amorphous SiO_x network with stoichiometry x = 1.75 (represented by Si40O70), reaction Si-O + HF → Si-F + H-O of one molecule with one Si-O bond, site selected as typical, Si–O distance 1.62 Å, first shell of 4 O for the attacked Si and 2 Si for the leaving O, Si–O–Si = 135° by rev-vdW-DF2 on r²SCAN+rVV10 geometries (remark: not checked against measurements; the glass is a bond-switching model) => insertion energy of the intact molecule from the gas phase to a site beside the bond in the empty glass -0.40 eV
amorphous Si3N4, reaction Si-N + NH3 → Si-NH2 + H-N of one molecule with one Si-N bond, at one 1.84 Å bond picked as typical, with the attacked Si bonded to 4 N, and the leaving N to 3 Si at angles of 102° and 118° to the bond by PBE0-D3(BJ) on r²SCAN+rVV10 geometries (remark: not checked against measurements; a learned potential made the glass; other bonds change too; the molecule is no longer intact at the start) => insertion energy of the intact molecule from the gas phase to a site beside the bond in the empty glass 1.52 eV
amorphous SiOCN (hydrogen content 11 at.%, cell composition Si40O40N18C10H14), reaction Si-C + NH3 → Si-NH2 + H-C of one molecule with one Si-C bond, single typical site: bond length 1.84 Å, Si under attack with 1 O and 3 C neighbors, departing C with 2 H and 2 Si neighbors and angles to the bond of 105°, 109° and 114° by r²SCAN+rVV10 (remark: not checked against measurements; the glass is a bond-switching model; other bonds change too) => insertion energy of the intact molecule from the gas phase to a site beside the bond in the empty glass -0.64 eV
Ta2O5 (amorphous), reaction Ta-O + H2 → Ta-H + H-O of one molecule with one Ta-O bond, scission of a representative 2.05 Å bond, with 6 O around the attacked tantalum and 3 Ta around the leaving oxygen, whose other bonds lie 108° and 124° from it by PBE0-D3(BJ) on r²SCAN+rVV10 geometries (remark: not checked against measurements; a learned potential made the glass; the search is unsure in glasses with a metal) => insertion energy of the intact molecule from the gas phase to a site beside the bond in the empty glass 0.49 eV
SiN:H (amorphous, H content 20 at.%, model Si44N62H26), reaction Si-N + H2O → Si-OH + H-N of one molecule with one Si-N bond, scission of a representative 1.71 Å bond, with 4 N around the attacked silicon and 3 Si around the leaving nitrogen, whose other bonds lie 111° and 131° from it by r²SCAN+rVV10 (remark: not checked against measurements; the glass is a bond-switching model) => insertion energy of the intact molecule from the gas phase to a site beside the bond in the empty glass 0.41 eV
methylated silica glass (SiCOH) with three Si atoms for every two methyl groups (simulation cell Si27C18O45H54), reaction Si-O + H2O → Si-OH + H-O of one molecule with one Si-O bond, scissile bond 1.64 Å, one site picked for low product energy, Si reaction center bound to 3 O and 1 C, departing O bound to 2 Si at 140° from the scissile bond by rev-vdW-DF2 on r²SCAN+rVV10 geometries (remark: not checked against measurements; the glass is a bond-switching model) => insertion energy of the intact molecule from the gas phase to a site beside the bond in the empty glass -0.31 eV
amorphous SiO2 network averaging 1/6 OH group per Si atom (model stoichiometry Si36O75H6), reaction Si-O + HF → Si-F + H-O of one molecule with one Si-O bond, for cleavage of one 1.64 Å bond selected for a low transition-state energy, where the attacked Si has 4 O neighbors and the departing O has 2 Si neighbors, with an Si–O–Si angle of 120° by rev-vdW-DF2 on r²SCAN+rVV10 geometries (remark: not checked against measurements; the glass is a bond-switching model; counted from a lower form of the glass) => insertion energy of the intact molecule from the gas phase to a site beside the bond in the empty glass -0.49 eV
Si2N2O (amorphous), reaction Si-O + HCl → Si-Cl + H-O of one molecule with one Si-O bond, attack at the Si of one SiO3N1 unit, 1.63 Å bond picked for low saddle-point energy, leaving O shared by 2 Si with a bridging angle of 122° by r²SCAN+rVV10 (remark: not checked against measurements; a learned potential made the glass) => insertion energy of the intact molecule from the gas phase to a site beside the bond in the empty glass -0.06 eV